With MACE-MPA-0 (machine-learned potential), we obtain for Cd2SnGeP4 (Ama2) (remark: without LO-TO splitting) a highest optical phonon frequency at Γ of 335 cm-1.